Task: estimate the PBE result for ZrCuP [P-62m].
Answer: volume 15.2 Å³ per atom

Task: estimate the HSE06@PBE result for ordered ZnSe0.5Te0.5 [P3m1, trigonal] (+1% equibiaxial strain in (0001)).
Answer: theoretical band gap 1.37 eV
Experiment gives unstrained ZnSe0.5Te0.5 (alloy, F-43m) a band gap of 2.12 eV.